Simulation summary

When Zr3Si2 (P4/mbm) is calculated with LDA, the D(E) averaged from about 0.2 eV below to about 0.2 eV above E_F is 0.770 states/eV per atom. When a sheet of TiSnS4 (C2/m) (2 layers) is calculated with LDA (remark: doubtful), the D(E) averaged from about 0.2 eV below to about 0.2 eV above E_F is 0.181 states/eV per atom.